DFT results

| Formula | Space group | Case | Functional | Result |
|---|---|---|---|---|
| Sn₄SbTe₃ | I4/mmm | - | r²SCAN | ratio of the second-greatest to the greatest of the three principal plasma energies 1; share of sunlight that a flat surface absorbs 29 %; transmittance of daylight through a film 10 nm thick 12 %; plasmonic quality −ε1/ε2 at 633 nm 0.58; reflectance at 633 nm 75 %; contrast of the reflectance between polarisations at 633 nm 2 points |
| NiTiTeO₆ | P4₂nm | - | r2SCAN+U | net moment 0.00 μB/atom |
| KBaBO₃(101) | C2/m | - | r²SCAN | surface energy 0.53 J/m2 |
| Pd2ZrIn | Fm-3m | (110) surface | r²SCAN | work function 4.03 eV |